Computed values

Within r²SCAN+U+rVV10, V$_{2}$Si$_{2}$O$_{8}$(OH)$_{2}$·H$_{2}$O (No. 2) is found to have a bulk modulus B of 29 GPa.
Within hybrid DFT (HSE06), AgCaF$_{8}$LiZr (No. 5) is found to have a V/N of 13.0 Å3/atom.
A H$_\text{i}$ center in Lu$_{3}$Pd$_{4}$Y$_{4}$ (No. 139) was studied in DFT (r2SCAN), where its H–host binding energy for a single guest atom equals 1.17 eV, its effective volume of one added hydrogen atom equals 1.6 Å³ and its total magnetic moment of the cell with one extra H atom relative to the pristine cell equals 0.56 μB.
Within optB88-vdW, Ga$_{2}$SbSe (No. 164) is found to have a formation energy of -0.27 eV per atom.
A (1 0 0) slab of Ir$_{3}$O$_{8}$ (No. 14) was studied in DFT (r2SCAN), where its r2SCAN E$_{ads}$(H$_{2}$O, molecular) equals -0.25 eV.
MgNaO$_{4}$Sb (No. 122) was studied in hybrid DFT (HSE06), where its theoretical smallest direct band-gap energy E$_{g}$,dir equals 4.02 eV.
Ba$_{6}$S$_{20}$Sn$_{7}$ (No. 15) was studied in r²SCAN+rVV10, where its bulk modulus B equals 36 GPa.
Hf$_{4}$MoTe$_{4}$ (No. 87) was studied in DFT (r2SCAN), where its theoretical band-gap energy equals 0.00 eV.